Computed values

When the point defect Vac_{O} in theta-Al2O3 (4i, frac. coords. 0.16 0 0.61, growth conditions minimizing the defect's E_form) is calculated with r2SCAN with HSE06 band edges (remark: further charges may be stable), the formation energy E_f of the defect with charge +2 for a Fermi level at the top of the valence band is -5.34 eV, the formation energy E_f of the defect with charge +1 for a Fermi level at the top of the valence band is -1.80 eV and the formation energy E_f of the defect with charge 0 for a Fermi level at the top of the valence band is 1.62 eV.
When the point defect H_{i} in Mg2OSe in Pmmn, #59 is calculated with DD-RSH-CAM, the (+1/−1) level relative to the valence band maximum is 2.69 eV and the (+1/−1) level's depth below the conduction band minimum is 1.59 eV.
We ran r2SCAN with HSE06 band edges on Zn vacancy in Zn2As2O7 in C2/c (site 8f at 0.18 0.31 0.71) and found that its luminescence band width at room temperature for capture of an electron by the defect with charge -1 is 0.75 eV.
When a random alloy of Mn0.5Nb0.5NiP in Pnma, #62 is calculated with r2SCAN, the mean abs. μ_spin in Mn spheres is 3.59 Bohr magnetons.
When Hf on Na's site in NaHf2(AsO4)3 in R-3c is calculated with r2SCAN with HSE06 band edges, the (+3/+1) level relative to the valence band maximum is 2.65 eV, the (+3/+1) level's depth below the conduction band minimum is 3.55 eV, the (+1/−1) level relative to the valence band maximum is 3.73 eV and the (+1/−1) level's depth below the conduction band minimum is 2.46 eV.
When V3O6(AsO4) in P-4m2, #115 is calculated with r2SCAN+rVV10, the exfoliation energy is 22.3 meV/Å², the energy cost per atom of exfoliating a layer is 66 meV/atom, the monolayer E_vac − E_VBM is 8.15 eV, the monolayer electron affinity is 6.05 eV and the layer height h from lowest to highest nucleus is 2.06 Å.
We ran HSE06 on the (10-10) surface of Mg4CdTe5 in P3m1 (ending in Mg5Te5 over Mg3Cd2Te5, from the bulk band edges) and found that its IP is 6.04 eV.
When a (10-1) slab of monoclinic double perovskite Sr2InNbO6 (O-terminated, with O and O beneath) is calculated with r2SCAN, the surface energy γ is 1.27 J m⁻².
We ran HSE06 on a C_{Si}-Al_{Si} pair in Si and found that its total magnetic moment in charge state -1 is 0 Bohr magnetons.
When the (011) surface of LiLa2IrO6 in P21/c (ending in O over La, from the bulk band edges) is calculated with r2SCAN, the CBM depth below vacuum is 3.68 eV.
When a (10-10) slab of Er3CuSnS7 in P63, #173 (S-terminated, with S and Er beneath) is calculated with r2SCAN, the S surface-atom displacement along the outward normal, referenced to the slab center is -0.21 Å.
When Te on Sb's site in Sb2O3 in Pccn (in the growth that favours it most) is calculated with r2SCAN with HSE06 band edges, the formation energy E_f of the defect with charge +1 for a Fermi level at the top of the valence band is -0.72 eV, the formation energy E_f of the defect with charge -1 for a Fermi level at the top of the valence band is 3.63 eV, the formation energy E_f of the defect with charge -2 for a Fermi level at the top of the valence band is 5.78 eV and the formation energy E_f of the defect with charge -3 for a Fermi level at the top of the valence band is 7.65 eV.